First-principles data

Compound	Space group	System	Functional	Remark	Result
C6H16Al2Cl4N2	P-1	at 0.5 GPa	r2SCAN+D3(BJ)	-	directionally averaged hole effective mass (harmonic mean) 2.705 m0
hexagonal WTe2	P-6m2	under biaxial strain of -0.5% in the (0001) plane	r2SCAN+rVV10	doubtful	directionally averaged hole effective mass (harmonic mean) 0.597 m0
Cd6S5Te	R3	+1% uniaxial strain along [1-100]	PBEsol	-	directionally averaged hole effective mass (harmonic mean) 0.320 m0; E(ε) − E(0) 0.305 meV atom⁻¹; uniaxial tensile stress (negative in compression) 0.461 GPa
Cs2HfF4Cl2	C2/m	-	TM	doubtful: it relaxed to a cell whose proportions differ from the given one's by over 8%	directionally averaged hole effective mass (harmonic mean) 2.113 m0
monoclinic SnWO5	C2	[010] axis strained uniaxially by +1%	r2SCAN	-	directionally averaged hole effective mass (harmonic mean) 3.122 m0; E(ε) − E(0) 0.455 meV atom⁻¹; uniaxial tensile stress (negative in compression) 1.474 GPa
Mg2CuAlS4	I-42m	-	r2SCAN-L	doubtful	directionally averaged hole effective mass (harmonic mean) 1.912 m0
Ba2CaSb2	P-3m1	-	PBEsol	-	directionally averaged hole effective mass (harmonic mean) 0.238 m0
rhombohedral LaClAt2	R3m	-	WC	-	directionally averaged hole effective mass (harmonic mean) 0.537 m0
tetragonal BaCu2GeS4	I-42m	-	PBEsol	-	directionally averaged hole effective mass (harmonic mean) 0.818 m0; median ħω of optical transitions 4.470 eV
monoclinic C6H8Cl2N2Pd	P2/c	under biaxial strain of +2% in the (010) plane	r2SCAN+rVV10	doubtful	directionally averaged hole effective mass (harmonic mean) 1.207 m0
tetragonal Tl2CuAuI6	I4/mmm	-	r2SCAN	-	directionally averaged hole effective mass (harmonic mean) 0.224 m0
rhombohedral Be2Zn5S7	R3m	under biaxial strain of +1% in the (0001) plane	r2SCAN	-	directionally averaged hole effective mass (harmonic mean) 0.573 m0; E(ε) − E(0) 1.880 meV atom⁻¹; mean biaxial stress (tension positive) 1.636 GPa